Computed values

L12 FePt$_3$ [#221] by rSCAN (remark: not the ground state) -> N(E) within ~0.2 eV of E$_F$ 0.746 states/eV per atom, average v$_F$ 4.197 10⁵ m/s, degree of spin polarisation around E$_F$ -29.11 %, largest on-site spin moment 3.497 μB; vs measured: ordered moment 3.3 μB (Cu3Au type, for Fe, atomically ordered, neutron diffraction)
Pd4AuCuSn2 [Pmmm], -1.5% biaxial strain in the (001) plane by PET-OMat-S (machine-learned potential) -> strain-induced change in total energy 3.608 meV/atom, ⟨σ$_∥$⟩ (tension positive) -2.401 GPa